We ran DFT (r2SCAN) on Zr₃AuC (No. 63) and found that its nearest-neighbour bond length d(Zr–C) is 2.30 angstrom and its nearest-neighbour bond length d(Zr–Au) is 2.87 angstrom. We ran DFT (r2SCAN) on Ba₃CuTi₂O₈ (No. 12) and found that its nearest-neighbour bond length d(Ti–O) is 1.77 angstrom, its nearest-neighbour bond length d(Cu–O) is 1.92 angstrom and its nearest-neighbour bond length d(Ba–O) is 2.48 angstrom. When Cs₃Sb₂Br₉ (cesium antimony bromide) (No. 164) is calculated with r2SCAN+rVV10, the nearest-neighbour bond length d(Sb–Br) is 2.67 angstrom and the nearest-neighbour bond length d(Cs–Br) is 3.90 angstrom. When K2Pr4O2Cl9 (P21/m) is calculated with r2SCAN+rVV10, the nearest-neighbour bond length d(Pr–O) is 2.33 angstrom, the nearest-neighbour bond length d(Pr–Cl) is 2.87 angstrom and the nearest-neighbour bond length d(K–Cl) is 2.98 angstrom.